DFT results

| Formula | Space group | Theory | Remark | Heat of formation [eV/atom] |
|---|---|---|---|---|
| V3W5 | Im-3m | WC | doubtful: it includes the strain energy of another functional's geometry | -0.08 |